According to HSE12s, a (10-10)-oriented Sc3PtZn3Si2 surface (No. 189) (22.5 Å thick film) has a workfunction of 3.3 eV. At the r2SCAN+SOC level, a (10-10)-oriented ZrCu2Sn surface (No. 194) (11.1 Å thick film) shows a workfunction of 3.5 eV. According to PBEsol, Y2AgSe (No. 63) has a Debye temperature (elastic) of 258.1 K. According to HISS, the (100) surface of GaAlBAs3 (Imm2) (7.5 Å film) has an electron affinity (EA) of 4.3 eV. According to r2SCAN, BaCaSnP2 (No. 36) has a ΔE_f of -1.0 eV per atom. At the HSE12 level, Sr4O3F2 (No. 12) shows a theoretical VBM–CBM gap of 5.2 eV. At the r2SCAN level, CoNi3Al4 (No. 12) shows a density of states within about 0.4 eV of the Fermi energy of 0.366 states/eV per atom, a spin polarization near the Fermi level of -12.44 % and a highest spin moment of any atom of 1.069 Bohr magnetons. At the r2SCAN level, RbNaPtC6N6 (P312) shows a ΔE_f of 0.0 eV per atom.